[ωB97X-D3(BJ)] gaseous SeMe(OSiMe3), name: methyl(trimethylsiloxo)selenium: vibrational zero-point energy = 4.186 eV
[ωB97X-D3(BJ)] gaseous ScCl3(PMe3)⁺, doublet, cation of: trichloro(trimethylphosphine)scandium: vibrational zero-point energy = 3.227 eV
[ωB97X-D3(BJ)] gaseous MnCp(CO)2(NCMe)⁻, doublet, in loosely held pieces, anion of: (acetonitrile)dicarbonyl(cyclopentadienyl)manganese: vibrational zero-point energy = 3.998 eV
[ωB97X-D3(BJ)] gaseous MgCp(SiMe3)⁻, doublet, anion of: (cyclopentadienyl)(trimethylsilyl)magnesium (remark: the ion is at best metastable): vibrational zero-point energy = 5.278 eV
[ωB97X-D3(BJ)] gaseous BMe2(hfac)⁺, doublet, cation of: (hexafluoroacetylacetonato)dimethylborane: vibrational zero-point energy = 3.975 eV
[ωB97X-D3(BJ)] gaseous Sc(OH)(OiPr)2⁻, doublet, anion of: hydroxodiisopropoxoscandium: vibrational zero-point energy = 5.629 eV
[ωB97X-D3(BJ)] gaseous WCl5(NMe3)⁻, triplet, anion of: pentachloro(trimethylamine)tungsten: vibrational zero-point energy = 3.571 eV